Within DFT (r2SCAN), an O atom (bonded to 1 Ga and 2 Zn; to 2 Ga and 2 Zn without the defect; 3.02 Å from the defect) at an O vacancy holding two H (charge 0; as two H on metals; the missing O was bonded to 2 Ga and 1 Zn; nearest metals Ga at 1.8 Å, Zn at 2.0 Å, Zn at 2.5 Å, Zn at 2.6 Å and Zn at 3.5 Å) in amorphous oxide of Ga and Zn in the atomic ratio 1:2 (remark: not checked against measurements; a learned potential made the glass; includes a lasting rearrangement of the glass; with the core hole its sign may differ) is found to have an initial-state O 1s core-level binding energy shift relative to the O average in the defect-free film of -0.09 eV and an initial-state chemical shift of the O 1s XPS binding energy from the same atom's defect-free value of -0.35 eV.
An O atom (bonded to 1 In and 3 Zn; 3.42 Å from the defect) at an O vacancy (charge +2; the missing O was bonded to 1 Ga and 3 Zn; nearest metals Ga at 2.1 Å, Zn at 2.4 Å, Zn at 2.4 Å, Zn at 2.6 Å and Zn at 2.9 Å) in amorphous In-Ga-Zn-O (In:Ga:Zn = 1:3:6) was studied in DFT (r2SCAN) (remark: not checked against measurements; a learned potential made the glass; includes a lasting rearrangement of the glass; without the cell's charged background, about 0.2 eV higher per unit of positive charge; with the core hole its sign may differ), where its initial-state O 1s core-level binding energy shift relative to the O average in the defect-free film equals 0.32 eV and its initial-state chemical shift of the O 1s XPS binding energy from the same atom's defect-free value equals 1.00 eV.
An O atom (bonded to 1 In and 3 Zn; 3.23 Å from the defect) at an O vacancy (charge 0; the missing O was bonded to 2 In and 2 Zn; nearest metals Zn at 1.7 Å, In at 1.8 Å, In at 2.1 Å, Zn at 2.9 Å and Zn at 3.5 Å) in amorphous oxide of In and Zn in the atomic ratio 1:2 was studied in DFT (r2SCAN) (remark: not checked against measurements; a learned potential made the glass; it may ionize in a larger cell; with the core hole its sign may differ), where its initial-state O 1s core-level binding energy shift relative to the O average in the defect-free film equals -0.06 eV and its initial-state chemical shift of the O 1s XPS binding energy from the same atom's defect-free value equals -0.15 eV.
An O atom (bonded to 2 In and 1 Ga; 3.47 Å from the defect) at an O vacancy holding one H (charge -1; as H on metal; the missing O was bonded to 2 In and 2 Zn; nearest metals Zn at 1.9 Å, In at 2.0 Å, In at 2.5 Å, Zn at 2.8 Å and In at 3.5 Å) in a-InGaZnO4 (cooling rate 270 K/ps) was studied in DFT (r2SCAN) (remark: not checked against measurements; a learned potential made the glass; metals trap two of the electrons, and in HSE06 such forms are almost never as stable as charge +1; includes a lasting rearrangement of the glass; without the cell's charged background, about 0.2 eV higher per unit of positive charge; with the core hole its sign may differ), where its initial-state O 1s core-level binding energy shift relative to the O average in the defect-free film equals -0.08 eV and its initial-state chemical shift of the O 1s XPS binding energy from the same atom's defect-free value equals -0.21 eV.
Within DFT (r2SCAN), an O atom (bonded to 2 Ga and 2 Zn; 3.07 Å from the defect) at interstitial H (charge -1; as H on metal; nearest metals Ga at 1.6 Å, Zn at 1.8 Å, Ga at 2.9 Å, Ga at 3.2 Å and Zn at 3.2 Å) in amorphous oxide of Ga and Zn in the atomic ratio 2:1 (remark: not checked against measurements; a learned potential made the glass; usually not the lowest form at this charge; includes a lasting rearrangement of the glass; without the cell's charged background, about 0.2 eV higher per unit of positive charge; with the core hole its sign may differ) is found to have an initial-state O 1s core-level binding energy shift relative to the O average in the defect-free film of 0.57 eV and an initial-state chemical shift of the O 1s XPS binding energy from the same atom's defect-free value of 0.24 eV.
Within DFT (r2SCAN), an O atom (bonded to 1 In and 3 Zn; 3.12 Å from the defect) at an O vacancy holding one H (charge -1; as H on metal; the missing O was bonded to 1 Ga and 2 Zn; nearest metals Zn at 1.6 Å, Zn at 1.7 Å, Zn at 2.1 Å, Zn at 2.2 Å and Zn at 3.3 Å) in amorphous In-Ga-Zn-O (In:Ga:Zn = 1:1:4) (remark: not checked against measurements; a learned potential made the glass; it may ionize in a larger cell; metals trap two of the electrons, and in HSE06 such forms are almost never as stable as charge +1; includes a lasting rearrangement of the glass; without the cell's charged background, about 0.2 eV higher per unit of positive charge; with the core hole its sign may differ) is found to have an initial-state O 1s core-level binding energy shift relative to the O average in the defect-free film of 0.18 eV and an initial-state chemical shift of the O 1s XPS binding energy from the same atom's defect-free value of -0.03 eV.
Within DFT (r2SCAN), an O atom (bonded to 3 Ga; 2.93 Å from the defect) at an O vacancy holding one H (charge +1; as H on metal; the missing O was bonded to 3 Ga; nearest metals Ga at 1.7 Å, Ga at 2.7 Å, Zn at 3.2 Å, Ga at 3.3 Å and Zn at 3.5 Å) in amorphous In-Ga-Zn-O (In:Ga:Zn = 1:2:1) (remark: not checked against measurements; a learned potential made the glass; without the cell's charged background, about 0.2 eV higher per unit of positive charge; with the core hole its sign may differ) is found to have an initial-state O 1s core-level binding energy shift relative to the O average in the defect-free film of 0.19 eV and an initial-state chemical shift of the O 1s XPS binding energy from the same atom's defect-free value of -0.07 eV.
An O vacancy holding one H (charge +1) in amorphous In-Ga oxide (In:Ga = 2:1) was studied in DFT (r2SCAN) (remark: not checked against measurements; a learned potential made the glass; without the cell's charged background, about 0.2 eV higher per unit of positive charge; with the core hole its sign may differ; some sites include a lasting rearrangement of the glass), where its initial-state O 1s ⟨E_B(with defect) − E_B(without defect)⟩ over the same O atoms within 4 Å of the defect (average of 5 sites) equals 0.05 eV, its initial-state O 1s core-level shift (CLS) in binding energy, averaged over O within a 4 Å radius of the defect versus the same atoms in the pristine host, lowest among 5 defect sites equals -0.10 eV and its ΔBE(O 1s) (initial state, with defect minus without for the same atoms, mean over O at r ≤ 4 Å from the defect, max over 5 sites) equals 0.17 eV.
Within DFT (r2SCAN), an O atom (bonded to 2 In and 2 Zn; 2.98 Å from the defect) at an O vacancy holding two H (charge 0; as two H on metals; the missing O was bonded to 2 In and 2 Zn; nearest metals In at 2.1 Å, Zn at 2.2 Å, Zn at 2.3 Å, In at 2.3 Å and Zn at 3.3 Å) in amorphous oxide of In and Zn in the atomic ratio 2:1 (remark: not checked against measurements; a learned potential made the glass; with the core hole its sign may differ) is found to have an initial-state O 1s core-level binding energy shift relative to the O average in the defect-free film of 0.06 eV and an initial-state chemical shift of the O 1s XPS binding energy from the same atom's defect-free value of 0.09 eV.
Within DFT (r2SCAN), interstitial H (charge -1; with two electrons trapped on metals) in amorphous-phase In2O3 (remark: not checked against measurements; a learned potential made the glass; without the cell's charged background, about 0.2 eV higher per unit of positive charge; with the core hole its sign may differ; most sites may ionize in a larger cell; some sites aren't minima in HSE06; most sites include a lasting rearrangement of the glass; most sites are probably less stable than at charge +1) is found to have an initial-state O 1s BE shift (avg. over non-OH O within 4 Å of the defect vs. same atoms without it, avg. of 16 sites) of -0.02 eV, a minimum over 16 defect sites of the mean initial-state O 1s core-level binding-energy shift of non-hydroxyl O atoms within 4 Å of the defect, relative to the same atoms without the defect of -0.16 eV and an O 1s core-level shift ΔE_B in the initial-state approximation, averaged over O within 4 Å of the defect excluding hydroxyl groups and referenced to those atoms without the defect (highest value among 16 sites) of 0.24 eV.
Within DFT (r2SCAN), an O atom (bonded to 2 In and 1 Ga; 3.00 Å from the defect) at interstitial H (charge -1; as a hydroxyl; nearest metals Zn at 2.6 Å, Ga at 2.6 Å, Ga at 2.7 Å, In at 3.3 Å and In at 3.3 Å) in amorphous In-Ga-Zn-O (In:Ga:Zn = 1:3:2) (remark: not checked against measurements; a learned potential made the glass; metals trap two of the electrons, and in HSE06 such forms are almost never as stable as charge +1; without the cell's charged background, about 0.2 eV higher per unit of positive charge; with the core hole its sign may differ) is found to have an initial-state O 1s core-level binding energy shift relative to the O average in the defect-free film of -0.16 eV and an initial-state chemical shift of the O 1s XPS binding energy from the same atom's defect-free value of -0.21 eV.
Within DFT (r2SCAN), an O atom (bonded to 3 In and 1 Zn; 3.10 Å from the defect) at an O vacancy holding one H (charge -1; as H on metal; the missing O was bonded to 3 In; nearest metals In at 2.1 Å, In at 2.1 Å, In at 2.2 Å, Ga at 3.3 Å and In at 3.3 Å) in amorphous In-Ga-Zn-O (In:Ga:Zn = 2:1:2) (remark: not checked against measurements; a learned potential made the glass; metals trap two of the electrons, and in HSE06 such forms are almost never as stable as charge +1; without the cell's charged background, about 0.2 eV higher per unit of positive charge; with the core hole its sign may differ) is found to have an initial-state O 1s core-level binding energy shift relative to the O average in the defect-free film of -0.23 eV and an initial-state chemical shift of the O 1s XPS binding energy from the same atom's defect-free value of -0.08 eV.